Calculations on Hf3Au2In3 (space group P-62m, #189) with r²SCAN yield a calculated band gap in the presence of spin-orbit coupling of 0.00 eV. With r²SCAN, we obtain for AgC3O4N (space group Pbca) a calculated smallest valence-to-conduction band separation at the same k-point of 1.32 eV. With r²SCAN, we obtain for NaCuScCl6 (space group C2, #5) an effective mass of holes in the [10−1] direction of 1.7 m0. With r²SCAN, we obtain for Li2PdSb (space group F-43m, #216) a Bader volume averaged over Li sites of 3.6 Å3, a Bader volume averaged over Pd sites of 25.3 Å3 and a Bader volume averaged over Sb sites of 31.4 Å3.